Ti4N4SO (Cm, No. 8) was studied in r²SCAN, where its mean distance from O to its 2 nearest neighbours equals 1.818 Å and its mean distance from S to its 2 nearest neighbours equals 2.289 Å. YInSe3 (010) (P2_1/m, No. 11) (14.5 Å film) was studied in PBEsol, where its ionization potential equals 5.45 eV. Sc3AlO6 (Cmc21) was studied in LDA (remark: doubtful: it includes the strain energy of another functional's geometry), where its formation energy equals -3.74 eV/atom. Within HSE06, Cs2CaI4 (100) (I4/mmm, No. 139) (6.0 Å film) is found to have a calculated smallest direct gap of 5.000 eV. Ge on the As site (site 2 of 2) in ordered InP0.5As0.25Sb0.25 (Cm, No. 8) (1 in 6) was studied in r²SCAN, where its lattice constant a equals 7.460 Å, its lattice constant b equals 4.311 Å, its lattice constant c equals 28.59 Å, its mean distance from the doped site to its 4 nearest neighbours equals 2.594 Å and its change in volume per atom equals -0.198 %. Within r2SCAN+rVV10, ScMnPb (P4/nmm) is found to have a density of states within about 0.4 eV of the Fermi level of 0.473 states/eV per atom, a spin polarisation near the Fermi level of -40.27 % and a largest spin moment on one atom of 4.130 μB. Within r²SCAN, Y3Sc2InN6 (100) (C2/m, No. 12) (15.0 Å film) is found to have a mean distance to the nearest neighbour of 2.218 Å, a distance between the film's outermost nuclei of 13.37 Å and a shortest distance between two atoms of 2.090 Å. La2YCu3O6 (C2/m, No. 12) was studied in LDA (remark: doubtful), where its electron effective mass equals 0.64 m_e. W2VReS8 (Imm2) was studied in HSE06, where its calculated widest gap near the Fermi level equals 0.956 eV and its calculated gap between filled and empty levels equals 0.956 eV. Nb2Ti3C5 (C2/m, No. 12) was studied in LDA, where its density of states within about 0.4 eV of the Fermi level equals 0.295 states/eV per atom. Mg3Zn4Cd2Se9 (Cm, No. 8) was studied in PBEsol, where its hole mass (harmonic mean over directions) equals 0.268 m_e and its energy of mixing from MgCd2Se3 and MgZn2Se3 in the P3m1 structure equals -0.507 meV/atom. LaNiCuSi2 (100) (P4/nmm, No. 129) (8.2 Å film) was studied in optPBE-vdW, where its work function equals 4.00 eV. BaCo2N2 (101) (I4/mcm, No. 140) (5.0 Å film) was studied in PBEsol (remark: doubtful), where its density of states within about 0.2 eV of the Fermi level equals 0.670 states/eV per atom. Mg2NiAg (110) (P4/mmm, No. 123) (15.2 Å film) was studied in HSE06, where its calculated band gap equals 0.00 eV. In8GaSn6 (R-3) was studied in PBEsol (remark: without LO-TO splitting), where its highest zone-center phonon equals 132 cm-1. Within PBEsol, a film, in (010) orientation, of Mg2PtAg3O6 (about 14 Å thick ({11-20} on the underlying hexagonal axes), with Sr for the outermost Mg) is found to have a mean distance to the nearest neighbour of 2.025 Å, a height between the outermost atoms of 12.94 Å and a distance from a replaced site to the nearest atom of the rest of the film of 2.344 Å.